- CaO2 [I4/mmm]: r2SCAN meta-GGA mean Bader atomic volume of calcium 11.1 Å^3, mean Bader atomic volume of oxygen 12.4 Å^3
- Gd2AlGe2 [C2/c]: r2SCAN meta-GGA first-neighbor distance r(Al–Ge) 2.63 Å, first-neighbor distance r(Gd–Ge) 3.05 Å